Relaxed structures from a DFT study of interstitial O near the interface of orthorhombic Hf0.5Zr0.5O2(100) on amorphous SiO2

They can include metastable forms and reference structures, such as a clean host or a free molecule. Learned potentials proposed many of the starting structures, and made any amorphous part.

A periodic cell (Hf25O175Si37Zr25), relaxed in HSE06:
262
Lattice="11.3069 0 0 0.0483 11.343 0 0 0 25.8547" pbc="T T T"
O 0.656 1.144 0.027
O 11.027 10.293 0.019
O 2.91 5.895 0.118
O 6.731 1.075 0.23
O 4.943 7.583 0.151
O 9.327 1.859 0.277
O 0.357 6.769 0.328
O 7.281 8.838 0.282
O 4.982 4.182 0.398
Hf 3.388 9.169 0.641
Zr 9.139 4.122 0.97
Hf 1.127 4.949 0.962
Zr 2.488 1.744 1.069
Zr 11.257 8.62 1.17
Zr 4.676 5.851 1.31
Zr 6.825 10.687 1.32
Hf 5.968 2.846 1.4
Hf 8.253 7.392 1.422
Hf 10.472 0.617 1.47
O 1.84 8.425 1.786
O 8.771 10.777 1.801
O 2.889 10.957 1.83
O 4.31 1.764 1.944
O 10.928 3.725 1.876
O 6.609 6.242 1.881
O 2.048 3.413 2.48
O 7.727 3.417 2.461
O 0.902 1.136 2.56
O 3.206 5.649 2.649
O 8.912 5.66 2.613
O 9.921 7.968 2.561
O 4.168 8.052 2.613
O 5.455 10.286 2.626
O 11.019 10.255 2.698
O 6.577 1.17 2.781
O 5.312 4.147 3.017
O 0.722 6.171 2.968
O 7.497 8.691 2.976
O 9.804 1.676 3.132
O 3.055 10.956 3.247
Zr 0.276 2.911 3.649
Zr 2.458 7.408 3.572
Zr 7.074 5.192 3.683
Zr 9.225 9.727 3.733
Zr 4.822 0.691 3.76
Hf 3.444 4.147 4.037
Hf 10.332 6.345 4.028
Hf 5.62 8.684 3.976
Hf 8.018 1.896 4.063
Hf 1.135 10.958 4.079
O 5.838 6.611 4.487
O 1.259 8.85 4.493
O 3.578 2.089 4.568
O 10.342 4.29 4.552
O 8.115 11.166 4.569
O 0.486 1.362 5.098
O 7.314 3.626 5.088
O 2.773 5.892 5.114
O 9.59 8.146 5.064
O 5.054 10.437 5.129
O 8.487 5.887 5.248
O 1.699 3.611 5.254
O 3.955 8.16 5.261
O 10.721 10.438 5.299
O 6.209 1.355 5.366
O 4.711 4.346 5.736
O 0.192 6.583 5.747
O 6.99 8.9 5.683
O 2.446 11.145 5.741
O 9.184 2.089 5.813
Zr 2.331 1.861 6.317
Zr 9.121 4.152 6.332
Zr 4.584 6.42 6.283
Zr 0.089 8.665 6.284
Zr 6.874 10.931 6.339
Hf 8.127 7.486 6.604
Hf 3.654 9.75 6.644
Hf 10.371 0.697 6.671
Hf 5.86 2.958 6.7
Hf 1.381 5.196 6.67
O 6.433 6.306 7.131
O 1.928 8.617 7.145
O 4.148 1.811 7.238
O 10.96 4.047 7.201
O 8.69 10.902 7.221
O 0.84 1.192 7.634
O 7.631 3.5 7.744
O 3.156 5.728 7.697
O 9.901 8.013 7.653
O 5.421 10.294 7.706
O 11.044 10.269 7.848
O 8.781 5.752 7.863
O 4.278 8.049 7.877
O 6.532 1.222 8.007
O 2.004 3.454 7.958
O 7.529 8.634 8.34
O 5.252 4.027 8.441
O 0.771 6.328 8.358
O 3.08 10.887 8.392
O 9.787 1.819 8.457
Zr 6.95 5.283 8.932
Zr 2.514 7.484 8.894
Zr 9.238 9.782 8.91
Zr 4.761 0.693 8.997
Zr 0.2 2.941 8.975
Hf 10.225 6.468 9.197
Hf 1.229 10.875 9.168
Hf 5.711 8.763 9.313
Hf 7.942 1.981 9.378
Hf 3.434 4.09 9.376
O 5.71 6.67 9.703
O 1.224 8.818 9.668
O 10.328 4.409 9.852
O 3.556 2.023 10.036
O 8.324 11.332 10.008
O 0.658 1.27 10.123
O 9.616 8.203 10.246
O 2.742 5.879 10.269
O 5.169 10.521 10.285
O 7.311 3.759 10.422
O 8.424 6.023 10.417
O 10.729 10.428 10.383
O 3.902 8.255 10.563
O 6.21 1.501 10.657
O 1.619 3.594 10.65
O 11.329 6.605 11.028
O 7.038 9.014 10.958
O 4.674 4.364 11.069
O 2.269 10.89 11.137
O 9.164 2.264 11.169
Zr 2.18 1.591 11.539
Zr 9.046 4.325 11.511
Zr 4.459 6.46 11.464
Zr 0.142 8.715 11.459
Hf 9.973 0.453 11.684
Zr 6.741 11.011 11.716
Hf 8.24 7.606 11.848
Hf 1.232 5.31 11.873
Hf 5.898 3.087 12.124
O 6.39 6.435 12.165
O 1.829 8.289 12.302
Hf 3.354 9.559 12.336
O 10.866 4.032 12.539
O 0.269 1.52 12.605
O 8.452 11.179 12.63
O 3.009 5.855 12.847
O 9.901 8.219 12.888
O 3.452 0.999 12.997
O 8.777 5.847 13.007
O 10.956 10.369 12.96
O 5.175 10.427 13.113
O 6.062 1.309 13.161
O 7.44 3.856 13.228
O 4.623 7.789 13.196
O 1.883 3.297 13.306
Si 0.269 2.897 13.428
O 7.297 8.338 13.54
O 4.516 3.44 13.584
Si 6.114 7.292 13.581
Si 4.78 0.534 13.813
O 0.808 5.882 13.795
Si 10.337 9.308 14.032
Si 7.803 5.191 14.15
O 2.713 9.889 14.206
Si 2.285 6.151 14.341
Si 3.159 3.529 14.411
O 6.491 6.074 14.624
O 0.31 8.752 14.825
O 10.999 2.657 14.867
O 9.2 9.595 15.144
O 2.899 4.913 15.19
O 2.537 7.468 15.214
Si 1.877 8.952 15.201
O 4.734 0.669 15.441
O 2.865 2.378 15.512
O 8.672 4.961 15.485
O 0.314 0.258 15.979
Si 11.042 1.742 16.198
Si 4.081 1.819 16.413
O 9.505 7.319 16.431
O 9.502 1.565 16.637
O 5.077 3.099 16.597
Si 9.197 8.903 16.623
Si 9.399 5.736 16.718
O 1.769 9.553 16.721
O 10.798 4.985 17.036
Si 0.503 10.464 17.153
O 0.554 2.611 17.285
O 7.502 3.001 17.442
O 7.773 9.09 17.42
O 10.431 9.623 17.407
Si 6.034 3.498 17.834
O 3.622 1.394 17.916
Si 8.741 2.129 17.94
Si 11.119 3.795 18.102
O 8.62 5.526 18.097
O 6.078 5.078 18.201
O 0.754 11.311 18.505
O 9.793 3.079 18.736
O 8.194 0.883 18.787
Si 7.101 8.851 18.904
Si 7.337 5.742 19.013
O 5.538 2.648 19.117
O 5.504 9.045 19.227
O 0.748 4.334 19.273
O 7.302 7.312 19.293
Si 4.188 1.806 19.403
O 1.31 6.899 19.709
O 7.875 9.85 19.904
Si 0.339 10.969 20.024
Si 8.528 11.308 20.077
O 4.527 0.463 20.205
O 0.7 9.426 20.212
O 10.092 11.161 20.304
O 7.5 4.974 20.416
Si 1.177 5.418 20.359
O 3.291 2.665 20.459
O 3.159 8.629 20.47
Si 1.614 8.197 20.639
Si 4.754 8.751 20.657
O 1.051 0.628 21.022
O 2.603 5.067 21.011
O 5.081 4.387 21.245
O 7.865 0.709 21.344
O 5.304 7.41 21.376
Si 3.581 3.898 21.503
O 0.121 5.487 21.592
Si 6.612 4.549 21.693
Si 4.571 0.097 21.789
O 5.078 9.903 21.753
O 1.133 7.829 22.145
O 7.191 3.153 22.228
O 3.138 0.232 22.491
Si 1.592 0.688 22.53
Si 7.145 1.568 22.466
O 5.621 1.041 22.581
O 6.629 5.707 22.827
Si 0.469 6.499 22.815
Si 5.559 6.923 22.897
O 3.452 3.602 23.1
O 1.459 2.137 23.229
O 0.748 11.058 23.483
O 4.184 6.446 23.587
O 10.45 6.708 23.701
O 8.002 1.34 23.825
O 1.639 5.929 23.769
O 6.21 8.141 23.771
Si 2.576 2.808 24.228
Si 2.872 6.666 24.53
O 2.647 8.207 24.881
O 3.386 1.725 25.106
Si 0.926 11.074 25.084
Si 7.926 1.88 25.318
Si 10.227 6.409 25.292
Si 5.929 8.625 25.266
O 2.362 10.576 25.513
O 1.885 3.523 25.556
O 10.712 4.769 25.55
O 7.485 3.396 25.667
O 5.222 10.034 25.671
O 8.676 5.878 25.851
O 9.697 7.958 25.851

A periodic cell (Hf25O175Si37Zr25, charge -1, net moment 1 μB), relaxed in HSE06:
262
Lattice="11.3069 0 0 0.0483 11.343 0 0 0 25.8547" pbc="T T T"
O 8.555 5.915 0.04
O 11.241 10.132 0.038
O 2.965 5.967 0.071
O 6.77 1.017 0.184
O 9.343 1.832 0.237
O 5.004 7.597 0.16
O 7.304 8.858 0.233
O 5.064 4.246 0.329
O 0.164 6.424 0.397
O 2.47 10.797 0.416
Zr 9.214 4.08 0.831
Hf 3.548 9.127 0.986
Zr 2.463 1.605 1.197
Hf 1.413 4.997 1.218
Zr 11.287 8.427 1.153
Hf 5.999 2.867 1.302
Zr 4.698 5.862 1.315
Zr 6.787 10.656 1.334
Hf 10.435 0.52 1.376
Hf 8.239 7.403 1.415
O 1.874 7.988 1.644
O 4.387 1.805 1.818
O 10.997 3.855 1.809
O 8.771 10.726 1.756
O 6.596 6.302 1.931
O 0.732 1.101 2.446
O 7.667 3.389 2.439
O 5.18 10.181 2.444
O 3.044 5.521 2.509
O 2.042 3.28 2.602
O 8.874 5.659 2.64
O 4.262 7.765 2.613
O 9.89 7.936 2.57
O 11.037 10.164 2.643
O 6.571 1.03 2.749
O 7.43 8.822 2.924
O 2.619 9.713 2.852
O 9.746 1.687 3.038
O 5.264 4.228 2.962
O 2.876 0.397 3.054
O 0.71 6.151 3.077
Zr 0.187 2.859 3.6
Zr 2.42 7.41 3.597
Zr 4.751 0.692 3.69
Zr 7.078 5.173 3.654
Zr 9.273 9.734 3.7
Hf 1.259 10.853 3.927
Hf 7.984 1.873 4.019
Hf 3.444 4.128 4.047
Hf 10.284 6.33 4.044
Hf 5.619 8.653 3.951
O 10.312 4.259 4.538
O 5.877 6.628 4.53
O 1.11 8.699 4.508
O 8.149 11.15 4.558
O 3.749 2.183 4.668
O 0.53 1.342 5.031
O 5.062 10.428 5.032
O 7.297 3.601 5.064
O 2.785 5.886 5.068
O 9.534 8.144 5.065
O 3.929 8.166 5.239
O 10.743 10.428 5.249
O 1.702 3.598 5.27
O 8.47 5.86 5.269
O 6.235 1.334 5.355
O 4.737 4.396 5.738
O 6.95 8.884 5.673
O 2.468 11.108 5.683
O 9.202 2.074 5.756
O 0.119 6.536 5.8
Zr 2.31 1.841 6.266
Zr 9.106 4.123 6.314
Zr 4.589 6.429 6.267
Zr 0.057 8.654 6.278
Zr 6.881 10.919 6.294
Hf 10.393 0.673 6.588
Hf 8.104 7.476 6.593
Hf 3.653 9.747 6.614
Hf 5.829 2.937 6.654
Hf 1.358 5.178 6.654
O 1.919 8.619 7.129
O 4.126 1.806 7.247
O 10.947 4.034 7.193
O 6.419 6.322 7.154
O 8.693 10.901 7.192
O 0.834 1.18 7.598
O 7.604 3.489 7.716
O 3.136 5.731 7.672
O 9.871 8.009 7.657
O 5.407 10.302 7.663
O 11.036 10.266 7.824
O 8.765 5.739 7.866
O 4.271 8.049 7.867
O 6.525 1.215 7.999
O 1.988 3.447 7.956
O 7.515 8.658 8.328
O 9.775 1.823 8.426
O 5.24 4.024 8.428
O 0.762 6.323 8.367
O 3.07 10.882 8.371
Zr 6.934 5.275 8.916
Zr 2.498 7.483 8.867
Zr 9.229 9.794 8.883
Zr 4.751 0.698 8.967
Zr 0.178 2.936 8.95
Hf 1.221 10.877 9.139
Hf 10.209 6.472 9.183
Hf 7.937 1.982 9.346
Hf 3.423 4.089 9.35
Hf 5.702 8.769 9.29
O 5.71 6.679 9.701
O 1.217 8.824 9.657
O 10.322 4.413 9.842
O 3.553 2.029 10.024
O 8.316 11.338 9.993
O 0.654 1.269 10.102
O 9.604 8.214 10.238
O 2.743 5.882 10.254
O 5.168 10.524 10.259
O 7.311 3.76 10.414
O 8.417 6.029 10.414
O 10.723 10.436 10.364
O 6.206 1.509 10.648
O 1.61 3.599 10.639
O 3.893 8.26 10.557
O 11.318 6.616 11.02
O 7.025 9.019 10.954
O 4.673 4.369 11.056
O 2.276 10.9 11.121
O 9.167 2.273 11.15
Zr 4.464 6.465 11.445
Zr 0.13 8.724 11.44
Zr 2.179 1.603 11.513
Zr 9.047 4.335 11.496
Hf 9.971 0.467 11.663
Zr 6.737 11.023 11.693
Hf 1.233 5.323 11.848
Hf 8.236 7.617 11.835
Hf 5.907 3.102 12.108
O 6.391 6.437 12.162
O 1.814 8.307 12.298
Hf 3.351 9.56 12.309
O 10.867 4.05 12.524
O 0.267 1.539 12.597
O 8.449 11.19 12.61
O 3.003 5.879 12.829
O 9.895 8.24 12.883
O 10.956 10.39 12.946
O 3.449 1.043 12.987
O 8.784 5.863 13.001
O 5.16 10.453 13.093
O 6.065 1.327 13.151
O 7.45 3.87 13.233
O 4.624 7.797 13.186
O 1.895 3.327 13.276
Si 0.284 2.922 13.405
O 7.295 8.346 13.536
O 4.53 3.472 13.578
Si 6.114 7.299 13.572
Si 4.774 0.562 13.794
O 0.803 5.904 13.776
Si 10.337 9.333 14.019
Si 7.815 5.212 14.147
O 2.714 9.913 14.187
Si 2.278 6.181 14.319
Si 3.164 3.563 14.386
O 6.496 6.085 14.621
O 0.307 8.785 14.825
O 11.054 2.716 14.864
O 9.207 9.627 15.14
O 2.898 4.946 15.169
O 2.526 7.495 15.202
Si 1.877 8.985 15.186
O 4.734 0.709 15.425
O 2.862 2.416 15.494
O 8.687 5.02 15.494
O 0.344 0.326 16.005
Si 11.064 1.809 16.194
Si 4.085 1.867 16.389
O 9.525 7.373 16.473
O 9.507 1.655 16.584
O 5.073 3.157 16.559
Si 9.225 8.963 16.63
Si 9.402 5.786 16.741
O 1.784 9.598 16.707
O 10.797 5.035 17.076
Si 0.543 10.528 17.171
O 0.554 2.665 17.307
O 7.485 3.061 17.418
O 7.798 9.16 17.424
O 10.454 9.704 17.402
Si 6.02 3.586 17.794
O 3.638 1.453 17.899
Si 8.727 2.179 17.89
Si 11.103 3.833 18.133
O 6.074 5.17 18.147
O 8.613 5.568 18.116
O 0.781 0.021 18.533
O 8.193 0.894 18.687
O 9.765 3.107 18.729
Si 7.098 8.915 18.891
Si 7.315 5.808 19.01
O 5.507 2.783 19.094
O 5.488 9.076 19.171
O 0.712 4.334 19.334
O 7.321 7.38 19.289
Si 4.207 1.87 19.384
O 1.386 6.867 19.706
O 7.823 9.936 19.909
Si 8.498 0.027 20.008
O 0.648 9.356 20.026
Si 0.357 10.927 20.02
O 4.664 0.528 20.131
O 10.105 11.163 20.208
O 7.409 5.035 20.413
Si 1.194 5.415 20.404
O 3.139 8.711 20.448
O 3.279 2.64 20.48
Si 1.606 8.213 20.581
Si 4.742 8.801 20.609
O 2.61 5.034 21.045
O 1.033 0.402 21.191
O 7.984 0.879 21.247
O 5.283 7.455 21.324
O 5.06 4.302 21.362
Si 3.543 3.847 21.579
O 0.146 5.55 21.63
Si 4.694 0.168 21.716
Si 6.59 4.589 21.732
O 5.116 9.952 21.688
O 1.065 7.942 22.084
O 7.281 3.245 22.273
O 3.292 0.399 22.421
Si 7.259 1.649 22.428
O 5.752 1.085 22.514
Si 1.719 0.612 22.633
O 6.569 5.779 22.829
Si 0.435 6.624 22.82
Si 5.521 7.017 22.868
O 3.327 3.584 23.165
O 1.393 2.054 23.281
O 4.12 6.645 23.555
O 10.397 6.804 23.672
O 6.203 8.226 23.723
O 1.286 10.829 23.701
O 8.087 1.316 23.774
O 1.614 6.186 23.814
Si 2.462 2.788 24.321
Si 2.865 6.879 24.578
O 3.275 1.674 25.145
O 10.3 4.598 25.136
O 2.695 8.41 25.052
Si 10.102 6.281 25.208
Si 5.933 8.664 25.237
Si 7.95 1.834 25.274
Si 1.176 11.001 25.289
O 7.479 3.341 25.596
O 1.845 3.568 25.644
O 5.215 10.05 25.669
O 0.627 1.107 25.817
O 9.731 7.907 25.84

A periodic cell (Hf25O175Si37Zr25, charge -2), relaxed in HSE06:
262
Lattice="11.3069 0 0 0.0483 11.343 0 0 0 25.8547" pbc="T T T"
O 9.711 7.965 0.03
O 2.915 5.988 0.083
O 11.215 10.215 0.056
O 6.761 1.053 0.177
O 4.967 7.649 0.234
O 7.285 8.853 0.243
O 9.333 1.878 0.269
O 0.391 6.787 0.294
O 4.935 4.143 0.354
O 2.458 10.912 0.37
Zr 2.398 1.805 0.969
Zr 9.135 4.128 0.956
Hf 1.163 5.008 1.024
Hf 3.568 9.305 1.109
Zr 11.306 8.565 1.235
Hf 5.91 2.785 1.343
Zr 4.65 5.829 1.281
Zr 6.83 10.68 1.313
Hf 10.455 0.587 1.447
Hf 8.221 7.395 1.403
O 8.787 10.751 1.747
O 4.243 1.619 1.757
O 10.92 3.735 1.853
O 6.592 6.21 1.853
O 1.883 8.436 1.869
O 0.92 1.07 2.449
O 7.671 3.321 2.406
O 1.992 3.361 2.431
O 5.304 10.057 2.411
O 3.087 5.539 2.507
O 8.888 5.608 2.579
O 9.886 7.928 2.566
O 6.456 1.015 2.744
O 4.162 7.864 2.685
O 11.013 10.219 2.691
O 5.266 4.095 2.938
O 0.677 6.172 2.91
O 7.474 8.705 2.94
O 3.014 10.718 2.984
O 9.782 1.644 3.085
Zr 4.587 0.491 3.625
Zr 0.228 2.843 3.625
Zr 7.066 5.126 3.655
Zr 2.437 7.299 3.652
Zr 9.247 9.705 3.74
Hf 3.409 4.048 3.946
Hf 7.927 1.84 4.033
Hf 10.29 6.316 4.023
Hf 5.64 8.556 4.018
Hf 1.257 10.866 3.981
O 3.448 1.958 4.374
O 10.358 4.266 4.537
O 5.848 6.501 4.481
O 1.273 8.788 4.473
O 8.116 11.14 4.517
O 0.5 1.274 5.016
O 7.341 3.6 5.027
O 2.796 5.75 4.987
O 9.607 8.117 5.043
O 5.07 10.346 5.025
O 1.662 3.537 5.186
O 8.5 5.86 5.22
O 6.213 1.343 5.338
O 3.979 8.041 5.322
O 10.738 10.391 5.261
O 4.663 4.15 5.648
O 7.034 8.866 5.616
O 9.175 2.045 5.741
O 0.225 6.575 5.67
O 2.443 11.048 5.687
Zr 2.279 1.78 6.241
Zr 9.075 4.09 6.309
Zr 0.095 8.67 6.273
Zr 6.87 10.918 6.299
Zr 4.619 6.171 6.386
Hf 10.355 0.656 6.629
Hf 1.309 5.131 6.589
Hf 8.172 7.506 6.587
Hf 3.648 9.651 6.63
Hf 5.744 2.825 6.784
O 4.106 1.504 6.982
O 6.517 6.457 7.088
O 1.898 8.619 7.14
O 8.74 10.798 7.125
O 10.94 3.957 7.164
O 2.917 5.92 7.455
O 0.825 1.174 7.6
O 9.931 7.991 7.646
O 5.397 10.217 7.634
O 7.53 3.487 7.717
O 8.791 5.708 7.828
O 11.057 10.26 7.832
O 6.676 0.979 7.913
O 2.085 3.41 7.911
O 4.253 8.007 7.963
O 5.033 4.82 8.094
O 0.698 6.253 8.325
O 7.548 8.661 8.331
O 9.744 1.813 8.41
O 3.055 10.811 8.384
O 5.213 2.659 8.802
Zr 4.737 0.652 8.903
Zr 0.219 2.899 8.94
Zr 6.917 5.329 8.851
Zr 2.471 7.397 8.859
Zr 9.241 9.779 8.893
Hf 10.21 6.45 9.182
Hf 1.226 10.826 9.165
Hf 7.862 1.964 9.347
Hf 5.711 8.767 9.297
Hf 3.602 3.816 9.383
O 1.21 8.772 9.658
O 10.356 4.381 9.827
O 5.83 6.746 9.777
O 8.373 11.313 10.004
O 0.589 1.217 10.123
O 3.413 1.782 10.105
O 2.827 5.79 10.178
O 9.611 8.184 10.242
O 5.213 10.528 10.257
O 7.301 3.775 10.388
O 8.442 6.009 10.4
O 10.73 10.381 10.368
O 1.638 3.522 10.619
O 3.906 8.231 10.621
O 6.337 1.448 10.785
O 0.059 6.586 10.986
O 7.049 9.005 10.981
O 9.15 2.258 11.121
O 4.731 4.283 11.052
O 2.195 10.793 11.187
Zr 9.051 4.303 11.449
Zr 4.487 6.417 11.414
Zr 0.141 8.691 11.44
Hf 9.942 0.443 11.62
Zr 2.114 1.496 11.584
Hf 1.262 5.257 11.773
Hf 8.227 7.574 11.823
Zr 6.737 10.967 11.751
Hf 5.962 3.034 12.143
O 6.399 6.351 12.192
Hf 3.335 9.484 12.333
O 1.799 8.242 12.352
O 10.87 4.022 12.485
O 0.191 1.507 12.637
O 8.457 11.183 12.641
O 3.004 5.823 12.783
O 9.882 8.203 12.879
O 10.948 10.357 12.931
O 8.797 5.818 12.988
O 3.404 0.958 13.052
O 5.142 10.389 13.126
O 6.036 1.274 13.231
O 4.622 7.708 13.218
O 1.878 3.258 13.272
O 7.489 3.804 13.268
Si 0.251 2.911 13.402
O 7.286 8.281 13.549
O 4.52 3.415 13.565
Si 6.116 7.221 13.588
O 0.801 5.833 13.719
Si 4.744 0.493 13.83
Si 10.311 9.314 13.996
Si 7.846 5.168 14.141
O 2.71 9.852 14.227
Si 2.264 6.136 14.267
Si 3.153 3.517 14.362
O 6.524 6.02 14.648
O 0.263 8.77 14.842
O 11.037 2.746 14.879
O 2.894 4.91 15.13
O 9.176 9.622 15.118
O 2.465 7.429 15.201
Si 1.84 8.929 15.191
O 4.708 0.65 15.468
O 2.852 2.394 15.501
O 8.732 5.005 15.49
O 0.354 0.33 15.978
Si 11.066 1.81 16.184
Si 4.075 1.842 16.385
O 9.506 7.384 16.482
O 9.516 1.62 16.6
O 5.064 3.136 16.556
Si 9.194 8.974 16.608
Si 9.41 5.794 16.732
O 1.741 9.556 16.716
O 10.809 5.059 17.094
Si 0.518 10.523 17.138
O 0.544 2.667 17.31
O 7.493 3.067 17.373
O 7.767 9.173 17.413
O 10.411 9.733 17.386
Si 6.027 3.574 17.769
O 3.635 1.437 17.903
Si 8.72 2.18 17.877
Si 11.093 3.836 18.127
O 8.611 5.574 18.107
O 6.075 5.153 18.154
O 0.748 0.036 18.495
O 8.149 0.928 18.705
O 9.749 3.115 18.718
Si 7.069 8.926 18.878
Si 7.317 5.814 18.997
O 5.541 2.756 19.074
O 5.46 9.079 19.182
O 7.293 7.388 19.268
Si 4.226 1.867 19.363
O 0.681 4.33 19.351
O 1.308 6.894 19.683
O 7.792 9.95 19.899
Si 8.464 0.043 20.01
O 0.621 9.38 19.986
Si 0.325 10.948 19.977
O 4.676 0.543 20.144
O 10.075 11.183 20.189
O 3.286 2.675 20.421
O 7.445 5.075 20.42
Si 1.173 5.439 20.381
O 3.108 8.699 20.447
Si 1.561 8.234 20.558
Si 4.712 8.803 20.619
O 2.636 5.102 20.939
O 1.012 0.416 21.144
O 7.966 0.869 21.277
O 5.074 4.359 21.264
O 5.26 7.468 21.35
Si 3.558 3.911 21.47
Si 4.678 0.177 21.726
Si 6.587 4.623 21.71
O 0.181 5.546 21.656
O 5.078 9.956 21.697
O 0.998 7.984 22.056
O 7.24 3.258 22.249
O 3.258 0.413 22.389
Si 7.237 1.664 22.443
O 5.736 1.082 22.541
Si 1.685 0.641 22.586
O 6.535 5.785 22.836
Si 0.444 6.654 22.824
Si 5.505 7.041 22.899
O 3.332 3.669 23.054
O 1.376 2.12 23.16
O 4.117 6.699 23.617
O 10.407 6.767 23.694
O 1.222 10.902 23.681
O 8.083 1.393 23.791
O 1.65 6.274 23.796
O 6.194 8.237 23.76
Si 2.476 2.839 24.166
Si 2.858 6.971 24.641
O 3.282 1.712 24.964
O 2.713 8.491 25.145
Si 7.946 1.895 25.302
Si 10.221 6.432 25.295
Si 5.892 8.686 25.272
Si 1.143 11.063 25.278
O 1.862 3.564 25.525
O 7.463 3.397 25.632
O 10.708 4.806 25.552
O 5.226 10.109 25.656
O 0.583 1.186 25.781
O 8.658 5.891 25.822
